{"formula": "α-quartz SiO2", "sg": "P3221", "case": "Sn on Si's site next to a vacancy of O, charge -1, spin 1/2, about C1 symmetry", "xc": "DD-PBE0 on HSE06 geometries", "net spin on all the O atoms [electrons]": 0.31, "net spin on all the Si atoms [electrons]": 0.33, "net spin on all the Sn atoms [electrons]": 0.36}